- 4H-carborundum, (0001)-plane biaxial strain: -2.4%, cell clamped out of plane: PBEsol reciprocal of the direction-averaged inverse hole effective mass 0.746 m_0, E_strain 24.11 meV/atom, mean in-plane stress (negative in compression) -16.27 GPa [lab value: unstrained SiC (4H, P63mc): hole mass = 1 m_e (density-of-states)]
- LaMnBiO (P4/nmm), P = 4 GPa: r2SCAN reciprocal of the direction-averaged inverse hole effective mass 0.362 m_0, largest single-site spin moment (m_max) 4.086 μ_B